Computed values

In3Sn2 (space group P-3m1); MACE-MPA-0 (machine-learned potential); isotropic shear modulus μ (Hill approximation): 7.98 GPa; Young's modulus (Voigt–Reuss–Hill average): 22.11 GPa; C11: 38.34 GPa; C12: 27.75 GPa; C13: 27.86 GPa; C33: 45.47 GPa
ordered Al0.5In1.5S3 (space group Cm, no. 8); PBEsol; bulk modulus: 21 GPa
CdAl4P4Te (space group R3m, no. 160); LDA (remark: doubtful: the gap is so narrow that the bands may be crossed or inverted); computed minimum vertical band gap: 0.855 eV
Ni2SnSb (space group P-6m2, no. 187); LAK; average volume per atom: 18 Å³/atom
B6P2AsSb3 (space group P3m1, no. 156); r2SCAN; electron effective mass m*: 0.39 m₀
LiSnAs (space group R-3m, no. 166); rev-vdW-DF2; formation enthalpy: -0.4 eV atom⁻¹
HfV3Ga2N2 (space group P3m1, no. 156); PBEsol; C33: 303.0 GPa; C44: 134.3 GPa; VRH Poisson's ratio: 0.254; longitudinal sound velocity vl (polycrystalline): 6.247 km s⁻¹; speed of sound (shear waves, polycrystal): 3.588 km s⁻¹; elastic Debye temperature θD: 513.5 K
SrCaP (space group P2/m); r2SCAN+rVV10; computed bandgap energy: 0.0 eV
MoNiGa (space group I4mm, no. 107); r2SCAN; bulk resistivity × MFP, basal plane: 8.603 10⁻¹⁶ Ω m²; c-axis resistivity–mean free path product: 12.71 10⁻¹⁶ Ω m²
Hf3Zn2Ga (space group P4/mmm, no. 123); r2SCAN; mass per unit volume: 11.44 g cm⁻³; nearest-neighbor distance averaged over all atoms: 2.867 Å; lattice parameter along the a axis: 3.082 Å; c-axis lattice parameter: 11.24 Å; ⟨d⟩ from the Ga site to its 12 NNs: 2.957 Å
ScAg2Sb (space group P4/mmm, no. 123); PET-OMAD-S (machine-learned potential); formation enthalpy: -0.4 eV atom⁻¹
Na2CdSnSe4 (space group I-4, no. 82); optB88-vdW; average volume per atom: 31 Å³/atom
PdZrF6 (space group R-3); r2SCAN (remark: without LO-TO splitting); highest optical phonon frequency at Γ: 638 cm⁻¹
ScAsO4 (scandium arsenate) (space group P21/c, no. 14); WC; computed bandgap energy: 1.8 eV
La6Tl3In (space group Pmm2, no. 25); r2SCAN; formation enthalpy: -0.5 eV atom⁻¹
LaVO4 (space group I41/a), started as C2/c; r2SCAN; isotropic shear modulus μ (Hill approximation): 48.09 GPa; Young's modulus (Voigt–Reuss–Hill average): 128.9 GPa; energy per atom referenced to the I41/amd structure: 17.49 meV atom⁻¹; VRH Poisson's ratio: 0.340; longitudinal sound velocity vl (polycrystalline): 6.166 km s⁻¹
Cd2Cu4S3Se3 (space group P3m1, no. 156); PET-MAD-S 1.6 (machine-learned potential); isotropic shear modulus μ (Hill approximation): 13.54 GPa; Young's modulus (Voigt–Reuss–Hill average): 38.08 GPa; C11: 79.94 GPa; C12: 59.54 GPa; C13: 56.17 GPa; C33: 113.5 GPa
Cs2K2ZnBi2 (space group R-3m); r2SCAN; average volume per atom: 50 Å³/atom
Ge11C5 (space group P3m1); HSE06; computed bandgap energy: 0.0 eV
Mg2TiZn6 (space group P6/mmm); HSE06; computed bandgap energy: 0.0 eV
Cs2SrCdBi2 (space group P-4m2, no. 115); SevenNet-l3i5 (machine-learned potential); frequency of the lowest Γ-point optical mode (negative values denote imaginary frequencies): 29.13 cm⁻¹
ZnHgSeTe (space group Cm, no. 8); SevenNet-l3i5 (machine-learned potential); average volume per atom: 30 Å³/atom
In2Al3GaAs4P2 (space group Cm, no. 8); PBEsol (remark: doubtful); one-third of the trace of the high-frequency dielectric tensor: 11.13; mean long-wavelength refractive index: 3.337
LiMgRhH6 (space group F-43m, no. 216); r2SCAN+SOC; electron effective mass m*: 0.49 m₀